- a free-standing (110) film of 8 cation layers cut from monoclinic (P21/c) Hf0.5Zr0.5O2, Hf and Zr in alternate planes, with 3 × (O added as a peroxide) on each face per 38 Å² cell: r²SCAN+rVV10 (remark: not checked against measurements) mean bond length in cation plane 1 from the higher-E$_{vac}$ surface 2.114 angstrom, mean bond length in cation plane 2 from the higher-E$_{vac}$ surface 2.148 angstrom, mean bond length in cation plane 3 from the higher-E$_{vac}$ surface 2.132 angstrom, mean bond length in cation plane 4 from the higher-E$_{vac}$ surface 2.132 angstrom, mean bond length in cation plane 5 from the higher-E$_{vac}$ surface 2.134 angstrom, mean bond length in cation plane 6 from the higher-E$_{vac}$ surface 2.133 angstrom
- substrate-free GeO$_{2}$ film (tetragonal rutile, P42/mnm) with (110) orientation and 4 layers of cations, 2×1 cell, with 1 × (O replaced by 2 F) on each face per 36 Å² cell: r²SCAN+rVV10 (remark: not checked against measurements) average bond length in cation layer 1 from the surface (averaged over both surfaces) 1.873 angstrom, average bond length in cation layer 2 from the surface (averaged over both surfaces) 1.887 angstrom
- unsupported orthorhombic TiO$_{2}$(110) film (α-PbO$_{2}$ type, Pbcn, 4 cation layers), indexed on a 4.5 × 5.5 × 4.9 Å cell, with 2 HF taken up on each face per 35 Å² cell: r²SCAN+rVV10 (remark: not checked against measurements) average bond length in cation layer 1 from the surface (averaged over both surfaces) 1.925 angstrom, average bond length in cation layer 2 from the surface (averaged over both surfaces) 1.941 angstrom
- isolated AlN(110) slab of 10 cation planes built from the B1 (Fm-3m) phase, 2×2 cell, with 5 H2O taken up on each face per 46 Å² cell: r²SCAN+rVV10 (remark: not checked against measurements) average bond length in cation layer 1 from the surface (averaged over both surfaces) 1.975 angstrom, average bond length in cation layer 2 from the surface (averaged over both surfaces) 1.975 angstrom, average bond length in cation layer 3 from the surface (averaged over both surfaces) 2.018 angstrom, average bond length in cation layer 4 from the surface (averaged over both surfaces) 2.014 angstrom, average bond length in cation layer 5 from the surface (averaged over both surfaces) 2.015 angstrom